With r²SCAN, we obtain for the neutral Y vacancy (V<sub>Y</sub>) in Mg<sub>3</sub>Y<sub>3</sub>RhCuZn (P3) (supercell of 27 atoms) a DOS within ~0.4 eV of E<sub>F</sub> of 0.702 states/eV per atom.

Calculations on Hf<sub>5</sub>Ru<sub>4</sub>Zn (P4/mmm) with r²SCAN yield a DOS within ~0.4 eV of E<sub>F</sub> of 0.283 states/eV per atom.

Calculations on HfZrTi<sub>4</sub>N<sub>6</sub> (P3m1) with HISS yield a DOS within ~0.4 eV of E<sub>F</sub> of 0.299 states/eV per atom.

Calculations on a substitutional Br impurity at the S site (Br<sub>S</sub>) (site 1 of 2) in Sc<sub>4</sub>S<sub>3</sub> (Cmmm) (site fraction 1/12) with HISS yield a DOS within ~0.4 eV of E<sub>F</sub> of 0.435 states/eV per atom.

Calculations on Ta<sub>6</sub>Mo (R-3m) with HISS yield a DOS within ~0.4 eV of E<sub>F</sub> of 0.859 states/eV per atom.

With LDA, we obtain for V6IrGa (Pm-3) a DOS within ~0.4 eV of E<sub>F</sub> of 1.023 states/eV per atom.

With PBEsol, we obtain for Hf18Zr6N11F (Cm) a DOS within ~0.4 eV of E<sub>F</sub> of 0.659 states/eV per atom.

With r²SCAN+rVV10, we obtain for Nb2Sn2TeS5Se2 (Cm) a DOS within ~0.4 eV of E<sub>F</sub> of 0.334 states/eV per atom and a mixing energy relative to NbSnS<sub>3</sub>Se and NbSnTe<sub>3</sub>Se in the Pm structure of 11.58 meV per atom.

With HSE06, we obtain for Ba substituting for Sr in Sr2Pd4GeAs3 (C222) (1 in 6) a DOS within ~0.4 eV of E<sub>F</sub> of 0.414 states/eV per atom.

With r²SCAN+rVV10, we obtain for a substitutional Co impurity at the Ir site (Co<sub>Ir</sub>) in Zr<sub>3</sub>Ir (C2) (site fraction 1/8) a DOS within ~0.4 eV of E<sub>F</sub> of 1.096 states/eV per atom.

Calculations on the neutral N interstitial (N<sub>i</sub>) in LaAg<sub>5</sub> (F-43m) (supercell of 24 atoms) with PBEsol yield a DOS within ~0.4 eV of E<sub>F</sub> of 0.448 states/eV per atom.

Calculations on the neutral Ca vacancy (V<sub>Ca</sub>) in CaAuAl (Pnma) (supercell of 24 atoms) with rev-vdW-DF2 yield a DOS within ~0.4 eV of E<sub>F</sub> of 0.445 states/eV per atom.

Calculations on a substitutional Pd impurity at the Au site (Pd<sub>Au</sub>) in Y<sub>5</sub>Ru<sub>2</sub>Au (Fmmm) (site fraction 1/4) with r²SCAN yield a DOS within ~0.4 eV of E<sub>F</sub> of 0.756 states/eV per atom.

With r²SCAN, we obtain for FeRhCo<sub>2</sub>N (P2/m) a DOS within ~0.4 eV of E<sub>F</sub> of 0.660 states/eV per atom, a spin polarization near E<sub>F</sub> of -69.06 % and a largest single-site spin moment (m<sub>max</sub>) of 2.951 μ_B.

With LDA, we obtain for Si<sub>2</sub>CGe (Pmc2<sub>1</sub>) a DOS within ~0.4 eV of E<sub>F</sub> of 0.104 states/eV per atom.

Calculations on WMoRuNi (Pmm2) with HSE06 yield a DOS within ~0.4 eV of E<sub>F</sub> of 0.695 states/eV per atom.

Calculations on Ti<sub>4</sub>FeZn (P4/mmm) with r²SCAN yield a DOS within ~0.4 eV of E<sub>F</sub> of 0.731 states/eV per atom.

Calculations on MnFe<sub>2</sub>PtNi<sub>2</sub> (P4mm) with vdW-DF2 (remark: not the ground state) yield a DOS within ~0.4 eV of E<sub>F</sub> of 1.101 states/eV per atom, a spin polarization near E<sub>F</sub> of -40.04 % and a largest single-site spin moment (m<sub>max</sub>) of 3.349 μ_B.

With HSE06, we obtain for Hf substituting for W in D019 WCo3 (P63/mmc) (1 in 6) a DOS within ~0.4 eV of E<sub>F</sub> of 0.337 states/eV per atom and a spin polarization near E<sub>F</sub> of 7.55 %.

With PBEsol, we obtain for the neutral Ba vacancy (V<sub>Ba</sub>) in BaIr (R-3m) (supercell of 28 atoms) (remark: doubtful) a DOS within ~0.4 eV of E<sub>F</sub> of 1.144 states/eV per atom and a total spin magnetic moment of the cell of 4.028 μ_B.

With HSE06, we obtain for a neutral Sc antisite on the Fe site (Sc<sub>Fe</sub>) in Sc<sub>2</sub>Mn<sub>3</sub>Fe (P6<sub>3</sub>/mmc) (supercell of 36 atoms) a DOS within ~0.4 eV of E<sub>F</sub> of 0.612 states/eV per atom, a spin polarization near E<sub>F</sub> of -50.29 %, a total spin magnetic moment of the cell of 58.9 μ_B and a largest single-site spin moment (m<sub>max</sub>) of 3.459 μ_B.

With PBEsol, we obtain for TaRuNi<sub>4</sub> (F-43m) a DOS within ~0.4 eV of E<sub>F</sub> of 1.258 states/eV per atom, a spin polarization near E<sub>F</sub> of -10.01 % and a largest single-site spin moment (m<sub>max</sub>) of 0.293 μ_B.

Calculations on a neutral Ir vacancy in IrNiCu2Al4 (Cmm2) (32-atom cell) with r²SCAN+rVV10 yield a DOS within ~0.4 eV of E<sub>F</sub> of 0.291 states/eV per atom.

Calculations on neutral interstitial Pt (Pt<sub>i</sub>) in Pt<sub>3</sub>Ag<sub>3</sub>Te<sub>8</sub> (R-3m) (supercell of 28 atoms) with optB88-vdW yield a DOS within ~0.4 eV of E<sub>F</sub> of 0.510 states/eV per atom.

With BEEF-vdW, we obtain for In<sub>6</sub>Se<sub>7</sub>S (C2/m) (two dopants in close proximity) a DOS within ~0.4 eV of E<sub>F</sub> of 0.182 states/eV per atom.

With r²SCAN, we obtain for AcMoGeO6 (P312) a DOS within ~0.4 eV of E<sub>F</sub> of 0.150 states/eV per atom, a spin polarization near E<sub>F</sub> of 87.77 % and a largest single-site spin moment (m<sub>max</sub>) of 0.826 μ_B.

With HSE06, we obtain for P substituting for B in AlB2 (P6/mmm) (1 in 48) a DOS within ~0.4 eV of E<sub>F</sub> of 0.118 states/eV per atom.

With HSE06+D3(BJ), we obtain for a neutral Ta interstitial in TaMoSSe3 (P3m1) (48-atom cell) a DOS within ~0.4 eV of E<sub>F</sub> of 0.256 states/eV per atom.

With OFR2, we obtain for a neutral Ti antisite on the Zr site (Ti<sub>Zr</sub>) in ZrTi<sub>3</sub>Fe<sub>4</sub> (P4/mmm) (supercell of 32 atoms) (remark: doubtful) a DOS within ~0.4 eV of E<sub>F</sub> of 0.527 states/eV per atom.

With r²SCAN, we obtain for a substitutional Au impurity at the Pt site (Au<sub>Pt</sub>) (next to 8 Cr and 4 Pt) in Cr<sub>5</sub>Pt<sub>3</sub> (Cmmm) (site fraction 1/12) (remark: doubtful) a DOS within ~0.4 eV of E<sub>F</sub> of 0.543 states/eV per atom, a spin polarization near E<sub>F</sub> of 18.84 %, a total spin magnetic moment of the cell of 13.07 μ_B and a largest single-site spin moment (m<sub>max</sub>) of 3.120 μ_B.

With HSE06, we obtain for a substitutional In impurity at the Zn site (In<sub>Zn</sub>) in Mn<sub>2</sub>RuZnN (P4/mmm) (site fraction 1/8) a DOS within ~0.4 eV of E<sub>F</sub> of 0.315 states/eV per atom, a spin polarization near E<sub>F</sub> of -17.19 %, a total spin magnetic moment of the cell of 4.37 μ_B and a largest single-site spin moment (m<sub>max</sub>) of 3.706 μ_B.

Calculations on the neutral He interstitial (He<sub>i</sub>) in PdRhSe<sub>3</sub> (R-3) (supercell of 30 atoms) with r²SCAN+D3(BJ)-ATM yield a DOS within ~0.4 eV of E<sub>F</sub> of 0.503 states/eV per atom.